Simulation summary

one Ir adatom on 6% biaxially tensile-strained free-standing monolayer 1H-MoS₂ with two S vacancies, one on each face, as near as they can be, at its landing site; r²SCAN+rVV10; atoms-in-molecules (AIM) charge on Ir -0.72 e; Hirshfeld magnetic moment of Ir 0.06 μB; total magnetisation 1 μB; nearest-neighbor Ir–Mo distance 2.38 Å
one Ir atom on freestanding single-layer h-BN with an isolated N monovacancy, initial adsorption site, atom arriving from below; r²SCAN+rVV10; atoms-in-molecules (AIM) charge on Ir -1.16 e; Hirshfeld magnetic moment of Ir 0.00 μB; total magnetisation 0 μB; nearest-neighbor Ir–B distance 1.96 Å